With HSE06, we obtain for HgN2 [C2/m] a calculated widest gap in the density of states around EF of 2.950 eV and a calculated E_gap (HOMO-LUMO) of 2.950 eV.

With HSE06, we obtain for the Cd₂Zn₃S₂Se₃ (112̄0) surface [R3m, No. 160] (8.0 Å thick layer) a calculated energy gap of 2.70 eV.

With r2SCAN, we obtain for a sheet of Zr3TiSe8 [R-3m] (2 layers) a conduction band minimum below the vacuum level of 5.42 eV.

With r2SCAN+D3(BJ)-ATM, we obtain for the Zr₂Ag₃ (100) surface [P4/nmm, No. 129] (7.0 Å thick layer) a γ_surf of 1.92 J m-2.

With HISS, we obtain for the ScAgGa (100) surface [Immm, No. 71] (6.7 Å thick layer) a calculated energy gap of 0.00 eV.

Calculations on Nb substituting for Zn in wurtzite ZnTe [P63mc] (1 in 18) with M08-SO yield a net spin magnetisation per cell of 3 μ_B and a largest atomic spin magnetic moment of 1.950 μ_B.

With r2SCAN, we obtain for a Ge_P center in chromium thiophosphate [C2/m, No. 12] (substituted fraction x = 1/6) a net spin magnetisation per cell of 17 μ_B and a largest atomic spin magnetic moment of 2.835 μ_B.

Calculations on a Br_S⁰ center in RbTaSBr₄ [C2, No. 5] (vs. pure elements, 28 atoms/cell) with r2SCAN+D3(BJ) yield an E_form of 0.13 eV.

Calculations on a Li_Zn center (next to 5 Pd, 1 Ti and 8 Zn) in TiPd₂Zn₃ [P4mm, No. 99] (substituted fraction x = 1/12) with PBEsol+DMFT yield a long-time d-shell moment in the paramagnet (maximum over sites) of 0.534 μ_B and an instantaneous d-shell moment (maximum over sites) of 1.768 μ_B.

With HSE06, we obtain for Cr₂Ga₂Se₅S [Cm, No. 8] a calculated energy gap of 1.20 eV.

With OFR2, we obtain for a Se_N center (site 2 of 4) in Y₃Sc₄InN₈ [P4̄m2, No. 115] (substituted fraction x = 1/16) a calculated widest gap in the density of states around EF of 0.413 eV and a calculated E_gap (HOMO-LUMO) of 0.000 eV.

With LDA, we obtain for the V₈Co (110) surface [I4/mmm, No. 139] (12.3 Å thick layer) a workfunction of 5.23 eV.